DFT results

scandium zinc tin oxide (Sc2ZnSnO6) [P-6m2], at 2 GPa by DFT (PBEsol) → relative volume change -1.174 %
BAl3Sb4 [Pmm2], at 1.5 GPa by optB88-vdW → volume 26.3 Å³/atom
BiSb3Se2Te4 [Imm2], at 1.5 GPa by DFT (r2SCAN) → volume 29.6 Å³/atom
ordered Sn0.25Si0.75 [P-4m2] by WC → compression modulus 74 GPa
WC-type niobium mononitride by DFT (PBEsol) (remark: doubtful: it includes the strain energy of another functional's geometry) → ΔHf -1.36 eV/atom; vs measured: NbN (phase not stated): formation enthalpy = -235.1 kJ/mol (298 K)
ordered In0.5Ga0.5S, nanosheet, -1% biaxial strain in its plane by optB86b-vdW → strain-induced change in total energy 1.975 meV atom⁻¹, mean normal membrane stress (tension positive) -0.945 N/m
intermetallic MnAg3 [Cmmm] by DFT (PBE) (remark: not the ground state) → computed electronic band gap 0.00 eV
MnCl2, sheet, on the lattice of MgCl2 by DFT (PBE) → mean distance to the closest neighbouring atom 2.541 Å, vertical distance between the top and bottom atoms 2.815 Å, average nearest-neighbor distance at the 6-coordinate Mn site 2.541 Å
lead molybdenum oxide (PbMoO3) [Pm-3m], at 20 GPa by DFT (PBE) → volume 11.9 Å³/atom
Ca2SiO4 (C2S) [P63mc] by HSE06@PBE → computed minimum direct band gap 4.930 eV
ordered PbZr0.5Hf0.5O3 [P4mm] by SevenNet-0 (machine-learned potential) → softest optical mode frequency at q = 0 (negative if unstable) -52.00 cm⁻¹
intermetallic VNiCu [Imm2], -3% uniaxial strain along [001] by DFT (PBEsol) → computed electronic band gap 0.00 eV
ordered Nb0.5Ta0.5Si0.5Ge0.5 [Pmmm] by PET-MAD-S 1.6 (machine-learned potential) → ΔHf -0.19 eV/atom
GaAlBAs3 [P3m1] by DFT (LDA) (remark: without LO-TO splitting) → highest-frequency Γ mode without LO–TO splitting 637 cm⁻¹
barium mercury lead selenide (BaHgPbSe3) [P-6], at 2 GPa by HSE06+D3(BJ) → computed electronic band gap 0.00 eV
scandium copper gallium oxide (ScCu3Ga2O6) [C2/m] by SevenNet-0+D3(BJ) (machine-learned potential) → softest optical mode frequency at q = 0 (negative if unstable) 50.54 cm⁻¹